formula & symmetry & theory & result \\
\hline
Mg2ScCr3S8 & R-3m, rhombohedral & r²SCAN & mean electron mass 1.30 electron masses \\
C6Cl10 & P21/c, monoclinic & r²SCAN+rVV10 & energy of formation -0.1 eV per atom \\